{"formula": "FeSb2", "sg": "Pnnm", "xc": "SCAN", "remark": "doubtful", "electronic density of states near the Fermi level (within about 0.2 eV) [states/eV per atom]": 0.113}
{"formula": "VZr₂N₃", "sg": "I4/mmm", "xc": "WC", "electronic density of states near the Fermi level (within about 0.2 eV) [states/eV per atom]": 0.538, "spin polarization ratio near the Fermi energy [%]": 32.76, "largest atomic spin magnetic moment [μ_B]": 1.264}
{"formula": "RhPt2Ni", "sg": "P3m1", "case": "on the lattice of CoPt2Ni", "xc": "DFT (r2SCAN)", "electronic density of states near the Fermi level (within about 0.2 eV) [states/eV per atom]": 1.189, "average electron speed at the Fermi level [10⁵ m/s]": 3.515, "spin polarization ratio near the Fermi energy [%]": -34.51, "largest atomic spin magnetic moment [μ_B]": 1.010}
{"formula": "HfMoN₂", "sg": "P6̄m2", "case": "+2% biaxial strain in the (0001) plane", "xc": "DFT (PBE)", "electronic density of states near the Fermi level (within about 0.2 eV) [states/eV per atom]": 0.664, "strain energy E_s [meV atom⁻¹]": 12.40, "average in-plane stress (tensile positive) [GPa]": 9.238}
{"formula": "CuSbCl₂I₂", "sg": "P3m1", "case": "at 3 GPa", "xc": "r²SCAN+rVV10", "electronic density of states near the Fermi level (within about 0.2 eV) [states/eV per atom]": 0.552}
{"formula": "Ni₂OS", "sg": "P6̄m2", "case": "at 10 GPa", "xc": "LAK", "electronic density of states near the Fermi level (within about 0.2 eV) [states/eV per atom]": 0.549, "average electron speed at the Fermi level [10⁵ m/s]": 2.494}
{"formula": "ZrTaNb₂N₄", "sg": "R3̄m", "xc": "PBE+rVV10L", "electronic density of states near the Fermi level (within about 0.2 eV) [states/eV per atom]": 0.393}
{"formula": "GaAlNSb", "sg": "R3m", "xc": "DFT (r2SCAN)", "remark": "doubtful", "electronic density of states near the Fermi level (within about 0.2 eV) [states/eV per atom]": 0.238, "average electron speed at the Fermi level [10⁵ m/s]": 9.339}
{"formula": "GaAlNAs", "sg": "Pmm2", "xc": "WC", "electronic density of states near the Fermi level (within about 0.2 eV) [states/eV per atom]": 0.165, "average electron speed at the Fermi level [10⁵ m/s]": 4.722}
{"formula": "MoVS₂Te₂", "sg": "P3m1", "case": "+1.5% uniaxial strain along [1-100], other dimensions held", "xc": "PBE+D3(BJ)", "electronic density of states near the Fermi level (within about 0.2 eV) [states/eV per atom]": 0.302, "spin polarization ratio near the Fermi energy [%]": -58.01, "largest atomic spin magnetic moment [μ_B]": 0.601, "strain energy E_s [meV atom⁻¹]": 2.263, "axial stress under uniaxial loading (tensile positive) [GPa]": 2.246}
{"formula": "VSnS₂Se₂", "sg": "P3̄m1", "xc": "WC", "electronic density of states near the Fermi level (within about 0.2 eV) [states/eV per atom]": 0.574, "spin polarization ratio near the Fermi energy [%]": 67.44, "largest atomic spin magnetic moment [μ_B]": 1.412}
{"formula": "NbPCl", "sg": "R3m", "xc": "LAK", "electronic density of states near the Fermi level (within about 0.2 eV) [states/eV per atom]": 0.784, "average electron speed at the Fermi level [10⁵ m/s]": 2.797}
{"formula": "MnCoPdCu", "sg": "Pmm2", "xc": "DFT (PBEsol)", "electronic density of states near the Fermi level (within about 0.2 eV) [states/eV per atom]": 0.820, "average electron speed at the Fermi level [10⁵ m/s]": 2.939, "spin polarization ratio near the Fermi energy [%]": -60.22, "largest atomic spin magnetic moment [μ_B]": 3.497}
{"formula": "ZrAgZnC2", "sg": "I-4m2", "xc": "DFT (PBEsol)", "electronic density of states near the Fermi level (within about 0.2 eV) [states/eV per atom]": 0.420}
{"formula": "cubic lutetium dihydride", "case": "-3% biaxial strain in the (001) plane", "xc": "PBEsol+D3(BJ)", "electronic density of states near the Fermi level (within about 0.2 eV) [states/eV per atom]": 0.185, "average electron speed at the Fermi level [10⁵ m/s]": 7.352, "strain energy E_s [meV atom⁻¹]": 9.611, "average in-plane stress (tensile positive) [GPa]": -5.138}
{"formula": "TaAl₂", "sg": "Fm3̄m", "case": "on the lattice of MoAl2", "xc": "DFT (r2SCAN)", "electronic density of states near the Fermi level (within about 0.2 eV) [states/eV per atom]": 0.905, "average electron speed at the Fermi level [10⁵ m/s]": 4.090}
{"formula": "ScHfCo₄", "sg": "F4̄3m", "xc": "DFT (PBEsol)", "electronic density of states near the Fermi level (within about 0.2 eV) [states/eV per atom]": 1.086}
{"formula": "ordered HfVS₁.₅Se₂.₅", "case": "2D form, on the lattice of Hf2Sn2S3Se5", "xc": "DFT (PBEsol)", "electronic density of states near the Fermi level (within about 0.2 eV) [states/eV per atom]": 0.594, "spin polarization ratio near the Fermi energy [%]": 96.79, "largest atomic spin magnetic moment [μ_B]": 1.322}
{"formula": "ordered Sc₃Mg₀.₅Cd₀.₅C", "sg": "Fm3̄m", "case": "+3% biaxial strain in the (001) plane", "xc": "DFT (PBE)", "electronic density of states near the Fermi level (within about 0.2 eV) [states/eV per atom]": 1.119, "average in-plane stress (tensile positive) [GPa]": 4.173}
{"formula": "La₂WS₆", "sg": "R3̄", "xc": "RPBE", "remark": "doubtful", "electronic density of states near the Fermi level (within about 0.2 eV) [states/eV per atom]": 0.117}
{"formula": "MnPtCo₆", "sg": "P4/mmm", "case": "+2.25% shear strain between [001] and [100]", "xc": "DFT (PBEsol)", "remark": "not the ground state; doubtful", "electronic density of states near the Fermi level (within about 0.2 eV) [states/eV per atom]": 1.534, "spin polarization ratio near the Fermi energy [%]": -22.09, "strain energy E_s [meV atom⁻¹]": 2.539}
{"formula": "fcc gold", "xc": "RPBE", "electronic density of states near the Fermi level (within about 0.2 eV) [states/eV per atom]": 0.290, "average electron speed at the Fermi level [10⁵ m/s]": 13.54, "G_Hill [GPa]": 20.74, "VRH-averaged elastic modulus E [GPa]": 58.88, "elastic constant C11 [GPa]": 134.8, "elastic constant C12 [GPa]": 114.6, "expt.": "shear modulus = 27 GPa (approximate value), Young's modulus = 80 GPa (fcc, 293 K), C11 = 186 GPa (fcc, single crystal, 298 K), C12 = 166 GPa (single crystal)"}
{"formula": "In₂B₂P₃As", "sg": "Pmm2", "xc": "DFT (PBEsol)", "electronic density of states near the Fermi level (within about 0.2 eV) [states/eV per atom]": 0.082}
{"formula": "ordered Ta₀.₅Nb₀.₅Co₂", "sg": "F4̄3m", "xc": "LAK", "electronic density of states near the Fermi level (within about 0.2 eV) [states/eV per atom]": 1.379}